DFT results

formula	case	method	remark	result
TiO2-terminated tetragonal SrTiO3(001), initially bare, with 5.0 O per nm² each replaced by 2 Cl	1.21 nm² supercell	r2SCAN+rVV10	a rebuilt layer, which a real surface needn't reach	initial-state mean Bader charge of the surface strontium atoms that go on to bond 1 added Cl 1.62 e; ⟨q_Bader⟩ after modification, surface Sr coordinated by 1 added Cl 1.62 e; initial mean bond distance to back-bonded O neighbours, intact bonds, for surface Sr that takes up 1 added Cl 2.695 angstrom; mean Sr–O back-bond length after modification, intact back bonds of surface Sr bonded to 1 added Cl 2.774 angstrom
rearranged bare monoclinic ZrO2(001) after replacement of 2.8 O/nm² with 2 F each	1.07 nm² supercell	r2SCAN+rVV10	-	initial-state mean Bader charge of the surface zirconium atoms that go on to bond 2 added F 2.61 e; ⟨q_Bader⟩ after modification, surface Zr coordinated by 2 added F 2.70 e; initial mean bond distance to back-bonded O neighbours, intact bonds, for surface Zr that takes up 2 added F 2.108 angstrom; mean Zr–O back-bond length after modification, intact back bonds of surface Zr bonded to 2 added F 2.109 angstrom
GaN (10-10) slab, F-capped at every top Ga and H-capped at every top N, with 4.1 HF/nm² adsorbed	0.99 nm² supercell	r2SCAN+rVV10	a rebuilt layer, which a real surface needn't reach	initial-state mean Bader charge of the surface gallium atoms that go on to bond 1 added F 1.80 e; ⟨q_Bader⟩ after modification, surface Ga coordinated by 1 added F 1.88 e; initial mean bond distance to back-bonded N neighbours, intact bonds, for surface Ga that takes up 1 added F 1.939 angstrom; mean Ga–N back-bond length after modification, intact back bonds of surface Ga bonded to 1 added F 1.984 angstrom